DFT results

Within DFT (LDA), HfZr2TaN4 (P3m1) is found to have a density of states within about 0.2 eV of the Fermi level of 0.337 states/eV per atom. Ti4Co3Cu (Pmmm) was studied in WC, where its density of states within about 0.2 eV of the Fermi level equals 1.048 states/eV per atom and its spin polarisation near the Fermi level equals 23.31 %. Within AM05, VRuCoSi3 (R3m) (+1% biaxial strain in the (0001) plane) is found to have a density of states within about 0.2 eV of the Fermi level of 0.755 states/eV per atom. CaCrMnP2 (I-4m2) ((100) plane strained biaxially by +3%) was studied in BLYP, where its density of states within about 0.2 eV of the Fermi level equals 0.596 states/eV per atom, its spin polarisation near the Fermi level equals -10.78 % and its largest spin moment on one atom equals 1.702 μB. Within DFT (r2SCAN), AgAuS2 (C2/m) (+1% uniaxial strain along [100]) is found to have a density of states within about 0.2 eV of the Fermi level of 0.090 states/eV per atom. Within hybrid DFT (HSE06), HfRuRhGa (F-43m) (biaxially strained by +4.5% in the (001) plane, cell otherwise fixed) is found to have a density of states within about 0.2 eV of the Fermi level of 0.071 states/eV per atom, an energy relative to the unstrained cell of 86.72 meV/atom and a mean in-plane stress, positive in tension of 18.45 GPa. Within hybrid DFT (HSE06), Nb4InGaC2 (P-6m2) is found to have a density of states within about 0.2 eV of the Fermi level of 0.359 states/eV per atom. L12 Pt3Pb was studied in vdW-DF2, where its density of states within about 0.2 eV of the Fermi level equals 0.347 states/eV per atom and its mean Fermi velocity equals 2.285 10⁵ m/s. Within rVV10, Ta2Se (P4/nmm) ((001) plane strained biaxially by +1%) is found to have a density of states within about 0.2 eV of the Fermi level of 0.681 states/eV per atom, an energy relative to the unstrained cell of 3.394 meV/atom and a mean in-plane stress, positive in tension of 2.871 GPa. Ta3Hg (Pm-3n) was studied in HISS, where its density of states within about 0.2 eV of the Fermi level equals 1.205 states/eV per atom. Within MVS, MnCoPtNi (Pmmm) is found to have a density of states within about 0.2 eV of the Fermi level of 0.905 states/eV per atom, a mean Fermi velocity of 3.365 10⁵ m/s, a spin polarisation near the Fermi level of -64.06 % and a largest spin moment on one atom of 3.687 μB. ScAu5 (F-43m) (on the lattice of YAu5) was studied in PBEsol+SOC, where its density of states within about 0.2 eV of the Fermi level equals 0.579 states/eV per atom. Within hybrid DFT (HSE06), TaMo3 (Immm) (+1.5% shear, axes [010] and [001]) is found to have a density of states within about 0.2 eV of the Fermi level of 0.368 states/eV per atom, a mean Fermi velocity of 8.563 10⁵ m/s, an energy relative to the unstrained cell of 1.829 meV/atom and a shear stress of 2.452 GPa. V2GeO (R3m) was studied in DFT (LDA), where its density of states within about 0.2 eV of the Fermi level equals 1.086 states/eV per atom and its mean Fermi velocity equals 1.737 10⁵ m/s. Within BLYP, LaRuIrGa2 (I-4m2) is found to have a density of states within about 0.2 eV of the Fermi level of 0.402 states/eV per atom. MgCu5 (P-62m) was studied in DFT (LDA), where its density of states within about 0.2 eV of the Fermi level equals 0.290 states/eV per atom. Within DFT (LDA), Zr2C (P-3m1) is found to have a density of states within about 0.2 eV of the Fermi level of 0.710 states/eV per atom and a mean Fermi velocity of 2.861 10⁵ m/s. Y4ZrCu (P4/mmm) was studied in r²SCAN+SOC, where its density of states within about 0.2 eV of the Fermi level equals 1.116 states/eV per atom. Within MS1, TiCoAl (I4mm) (-0.5% uniaxial strain along [001]) is found to have a density of states within about 0.2 eV of the Fermi level of 0.958 states/eV per atom, a mean Fermi velocity of 2.109 10⁵ m/s, an energy relative to the unstrained cell of 0.092 meV/atom and a uniaxial stress, positive in tension of -0.334 GPa. Al3SbSe2 (Immm) (P = 0.5 GPa) was studied in DFT (PBEsol), where its density of states within about 0.2 eV of the Fermi level equals 0.283 states/eV per atom. CaInAl (P-62m) was studied in DFT (r2SCAN) (remark: doubtful), where its density of states within about 0.2 eV of the Fermi level equals 0.363 states/eV per atom. Within hybrid DFT (HSE06), CaVO3 (R-3c) (remark: doubtful: a missing or small moment may come from starting with too little spin, or none) is found to have a density of states within about 0.2 eV of the Fermi level of 0.276 states/eV per atom. TiTaCoAl5 (P4/mmm) was studied in r²SCAN+rVV10 (remark: not the ground state), where its density of states within about 0.2 eV of the Fermi level equals 0.484 states/eV per atom, its spin polarisation near the Fermi level equals -23.94 % and its largest spin moment on one atom equals 2.111 μB. ZrWTi2 (Fm-3m) was studied in rSCAN, where its density of states within about 0.2 eV of the Fermi level equals 1.789 states/eV per atom and its mean Fermi velocity equals 3.444 10⁵ m/s.